DFT results

We ran r2SCAN on HfCu2Sr2S5 (space group C2/m, No. 12) (at 300 K) and found that its frequency below which heat is carried (50%) is 46 cm-1 and its frequency below which heat is carried (90%) is 112 cm-1.

We ran r2SCAN+U on MnCaSr3O6 (space group R-3c, No. 167) (at 600 K) and found that its frequency below which heat is carried (50%) is 75 cm-1 and its frequency below which heat is carried (90%) is 246 cm-1.

When BaTiOF4 (space group Pbcm) (at 300 K) is calculated with r2SCAN, the frequency below which heat is carried (50%) is 57 cm-1 and the frequency below which heat is carried (90%) is 584 cm-1.

When matlockite-type SmOCl (at 300 K) is calculated with r2SCAN, the frequency below which heat is carried (50%) is 83 cm-1 and the frequency below which heat is carried (90%) is 412 cm-1.